Calculated properties

Compound & System & Method & Remark & r(O–O) [Å] & Harmonic wavenumber of the highest localised defect vibration (host immobilised) [cm^-1] & Mean atoms-in-molecules (AIM) charge of that oxygen [e] \\
\hline
an interstitial O2 molecule in amorphous InGaZnO4 (cooled at 3 K/ps) & charge -1, as a superoxide ion, with O bonded to Zn at 2.10 Å, and O bonded to In at 2.26 Å & r²SCAN & a learned potential made the glass & 1.320 & 1177 & -0.40 \\